Q: What does PBE+D3(BJ) give for trigonal SSb2Te2 [P3m1]?
A: The lattice constant a is 4.141 Å and the lattice constant c is 28.84 Å.